At the harmonic transition-state theory on RPBE//rev-vdW-DF2 level, the reaction Pt(CH3)2(cod)* → Pt(CH2)(CH3)(cod)* + H* on Pt(111) (cod: 1,5-cyclooctadiene) (remark: it probably has a faster way to split) shows a log10 of the reaction probability per collision from the gas (300 °C) of -16.3.

According to harmonic transition-state theory on r2SCAN+rVV10//rev-vdW-DF2, bond scission in Mo(C₆H₆)₂* to give Mo(C₆H₆)* and C₆H₆* on Mo(110) with a pre-existing CO adlayer of density 9.1 nm⁻² (slab area 1.75 × 10⁻¹⁴ cm² per cell) (remark: the same calculation in rev-vdW-DF2 missed its lab check on clean surfaces' barriers; the barrier may be too high, as the path starts above the reactants' lowest state; the path may rise further; any barrier to entering the layer is left out; only an estimate, as no saddle converged; may be too fast, as any rise to the separated fragments isn't counted) has a log10 of the reaction probability per collision from the gas (300 °C, if the layer doesn't block it) of 0.0.

At the harmonic transition-state theory on r2SCAN+rVV10//rev-vdW-DF2 level, the reaction RhF6* → RhF5* + F* on Si-terminated MnP-type RhSi(011) (axes b < a < c) precovered with 12.6 Si per nm² (1.58 nm² cell) (remark: the same calculation in rev-vdW-DF2 missed its lab check on clean surfaces' barriers; the surface itself rearranges; the layer rearranges into a higher form than its reference, and a lower one may exist; the search may have missed a lower arrangement of the layer; no saddle was found on the path; may be too fast, as any rise to the separated fragments isn't counted; further bonds break past the saddle) shows a log10 of the reaction probability per collision from the gas (300 °C) of 0.0.

At the harmonic transition-state theory on RPBE//rev-vdW-DF2 level, the reaction SiCl4* → SiCl3* + Cl* on Si-terminated IrSi(011) (axes b < a < c) precovered with 2.5 CH2CHCH2 per nm² (slab area 1.57 × 10⁻¹⁴ cm² per cell) (remark: the barrier may be too high, as the path starts above the reactants' lowest state; may be too fast, as any rise to the separated fragments isn't counted) shows a log10 of the reaction probability per collision from the gas (300 °C, if the layer doesn't block it) of -22.1.

At the harmonic transition-state theory on rev-vdW-DF2 level, the reaction Ir(MeCp)(chd)* → Ir(chd)* + (MeCp)* on Ir(111) precovered with 5.6 CO per nm² (1.61 nm² cell, chd: 1,3-cyclohexadiene) (remark: this method missed its lab check on clean surfaces' barriers; any barrier to entering the layer is left out; DFT didn't follow the whole path) shows a log10 of the reaction probability per collision from the gas (300 °C, if the layer doesn't block it) of -4.2.

At the harmonic transition-state theory on rev-vdW-DF2 level, the reaction AlI3* → AlI2* + I* on Al-terminated Al3Ti(110) precovered with 8.6 Br per nm² (1.4 nm² cell) (remark: this method missed its lab check on clean surfaces' barriers; the layer has a lower arrangement that the search missed; the surface itself rearranges; counts from the reactant's rearranged layer; the top may be too high, as its layer is in a higher form than the reactant's; may include a further rebuilding of the surface; may be too fast, as any rise to the separated fragments isn't counted) shows a log10 of the reaction probability per collision from the gas (300 °C, if the layer doesn't block it) of -12.8.

According to harmonic transition-state theory on r2SCAN+rVV10//rev-vdW-DF2, the reaction SiH₃N(CH₃)₂* → N(CH₃)₂* + SiH₃* on Co/Si-terminated CoSi(100) precovered with 3.4 CH₂CHCH₂ per nm² (slab area 1.17 × 10⁻¹⁴ cm² per cell) (remark: the same calculation in rev-vdW-DF2 missed its lab check on clean surfaces' barriers; the layer rearranges into a higher form than its reference, and a lower one may exist; only an estimate, as no saddle converged; the slab's lower magnetic state isn't used; may be too fast, as any rise to the separated fragments isn't counted) has a log10 of the reaction probability per collision from the gas (300 °C, if the layer doesn't block it) of -10.6.

At the harmonic transition-state theory on optB88-vdW//rev-vdW-DF2 level, the reaction Ru(Me-amd)2(CO)2* → Ru(Me-amd)(CO)2* + Me-amd* on Ru(0001) precovered with 5.0 CH3 per nm² (1.59 nm² cell, Me-amd: N,N'-dimethylacetamidinate) (remark: the same calculation in rev-vdW-DF2 missed its lab check on clean surfaces' barriers; any barrier to entering the layer is left out; DFT didn't follow the whole path; may be too fast, as any rise to the separated fragments isn't counted) shows a log10 of the reaction probability per collision from the gas (300 °C, if the layer doesn't block it) of 0.0.